At the HSEsol level, orthorhombic Cr3Mn5W4Ge2Si2 (Fmm2, orthorhombic) shows a calculated band gap of 0.00 eV.

At the HSE06 level, rhombohedral ordered MgAl1.5Ga0.5O4 (R-3m, rhombohedral) shows a calculated band gap of 6.38 eV.